First-principles data

Crystal  Space group  Case  Method  Result
V4Co3Pd3  Pm  -  HISS  N(E) within ~0.4 eV of EF 0.425 states/eV per atom; degree of spin polarisation around EF -23.01 %; largest local magnetic moment (spin contribution) 1.927 μ_B
PtIn2  Fm-3m  Si substitutional on In (Si_In), substitution level 1/16  SG4  N(E) within ~0.4 eV of EF 0.407 states/eV per atom